{"compound": "α-cristobalite SiO₂(101) slab bearing 4.9 single silanols (≡Si-OH) per square nanometer of surface", "system": "band of the antisymmetric Si-O stretch of O bonded to two Si (one mode per cell) at the reacting site before the step O-SiMe3* + ZrCp(NMe2)3 → O-Zr(C5H5)(NMe2)2* + SiMe3(NMe2) (earlier: SiMe3(NMe2) binds at O-H and loses NMe2 as HNMe2), A_cell = 1.6 nm²", "method": "r2SCAN+rVV10", "remark": "such values missed their lab check in r2SCAN+rVV10", "harmonic wavenumber [cm-1]": 1084, "harmonic wavenumber with D in place of H [cm-1]": 1084}
{"compound": "β-silicon nitride", "system": "pair made of a Si-on-N antisite defect and an Al atom occupying a Si lattice site (Si_N–Al_Si), N site with 3 Si ligands, mean bond length 1.74 Å, net spin moment 1 μB when the charge is -1 and 0 μB when it is -2", "method": "DD-r2SCAN", "remark": "one charge is never the lowest (negative U); the pair isn't bound at some charges; such values missed their lab check", "vertical emission energy if radiative (electron capture at charge -1) [eV]": 1.84, "vertical photoionization energy (electron release from charge -2) [eV]": 3.90, "vertical emission energy if radiative (hole capture at charge -2) [eV]": 3.06, "vertical photoionization energy (hole release from charge -1) [eV]": 5.11}
{"compound": "otherwise H-covered diamond(001)-2×1", "system": "reaction SiH3* → SiH3(g) (desorption of a radical) at a surface C atom, a neighbouring C bears H, 1.01 nm² cell", "method": "HSE06-D3(BJ)//r2SCAN+rVV10", "remark": "not checked against measurements", "desorption energy [eV]": 3.70}
{"compound": "freestanding ZrO₂ membrane with (101) faces and 6 cation layers, derived from the tetragonal P42/nmc polymorph", "system": "indexed on a 3.6 × 3.6 × 5.2 Å cell, with 2 H2O taken up on each face, doped with 2 N for O and 1 O vacancy per 45 Å² cell, dopants in the second cation layer", "method": "PBEsol on r2SCAN+rVV10 geometries", "remark": "the same calculation in r2SCAN+rVV10 missed its lab check; includes a lasting rearrangement of the host", "segregation energy from the film's middle (negative if favorable) [eV per N]": -0.430}
{"compound": "wurtzite AlN(0001) capacitor with short-circuited Pt(111) electrodes", "system": "8 cation planes thick, fcc Pt strained to fit the film, single domain, with 1/3 O added for each outermost cation at its top interface, polarized toward the top interface, planes counted from the interface that the polarization points away from", "method": "r2SCAN+rVV10", "remark": "not checked against measurements; an electrode reconstructed; an interface reacted", "density of states at the Fermi level in cation plane 1 [per eV per cation]": 0.0070, "density of states at the Fermi level in cation plane 2 [per eV per cation]": 0.0012, "density of states at the Fermi level in cation plane 3 [per eV per cation]": 0.00013, "density of states at the Fermi level in cation plane 4 [per eV per cation]": 1.4e-05, "density of states at the Fermi level in cation plane 5 [per eV per cation]": 1.3e-05, "density of states at the Fermi level in cation plane 6 [per eV per cation]": 8.6e-05}
{"compound": "InGaZnO4", "space_group": "P2/m", "system": "Mg on Zn's site next to interstitial F, with its cations ordered, net spin 2 μB at charge +1 and 1 μB at charge 0, in a metastable form at charge 0", "method": "DD-r2SCAN + one-dimensional multiphonon theory with HSE06 coupling", "remark": "the same atoms are lower as another defect; the spin is unsure; from an extrapolated curve; other routes probably dominate; such values missed their lab check badly, and real capture can be far faster", "direct multiphonon capture cross-section at 300 K (electron capture at charge +1) [cm²]": 8.4e-21, "direct multiphonon capture cross-section at 300 K (hole capture at charge 0) [cm²]": 2.6e-16}
{"compound": "Zn diffusion along the coincidence interface between Cu (111) and the Al-terminated (0001) face of α-Al₂O₃", "system": "domain-matched at 13:4 surface unit cells, 13.9° twist, Al₂O₃ carrying strains of -4.2% and -4.2%", "method": "RPBE", "remark": "the same calculation in r2SCAN missed its lab check; an idealized interface; metastable, as the host can rebuild around the defect; the cell's two interfaces act on each other across the thin layer", "migration barrier of the pair of substitutional Zn and a vacancy on Cu sites (along [-101]) [eV]": 1.39, "migration barrier of the pair of substitutional Zn and a vacancy on Cu sites (along [1-21]) [eV]": 1.39, "migration barrier of the Zn interstitial or interstitialcy (along [-101]) [eV]": 0.65, "migration barrier of the Zn interstitial or interstitialcy (along [1-21]) [eV]": 0.65}
{"compound": "HI adsorbed on Ru(0001) precovered with 1.3 dmbd per nm²", "system": "1.59 nm² cell, dmbd: 2,3-dimethylbutadiene", "method": "optB88-vdW//rev-vdW-DF2", "remark": "the same calculation in rev-vdW-DF2 missed its lab check on clean surfaces", "adsorption energy (negative if bound) [eV]": -0.77}